Computed values

Compound  Case  Method  Remark  Result
gas-phase DEA reaction ReI5 + e⁻ → ReI4⁻ + I  -  r²SCAN-D4//ωB97X-D3(BJ)  not checked against measurements  thermochemical threshold energy at 0 K -1.59 eV
alpha-quartz silica  Cu_Si, spin state with total moment 2 μB for defect charge -1 and 1 μB for defect charge -2  HISS  from an extrapolated curve; such barriers missed their lab check, and real ones can be far lower  classical capture barrier from the configuration-coordinate curves (electron capture at charge -1) 2.20 eV